DFT results

Mg2Pt9Ru (P4/mmm, No. 123), Au_Pt (site 3 of 4), 1 in 18 by DFT (PBEsol) => ΔE_sub 0.31 eV
Au3Y (Pmmn, No. 59) by PET-OMat-S (machine-learned potential) => bulk modulus B_0 101 GPa
Ga5InS2Te4 (Cm, No. 8), sheet, 2 layers by HSE06+D3(BJ) => theoretical band-gap energy 1.96 eV
MgS2 (R-3m, No. 166), (11-20)-oriented surface, 3.9 Å film by r2SCAN meta-GGA => VBM depth below vacuum 5.91 eV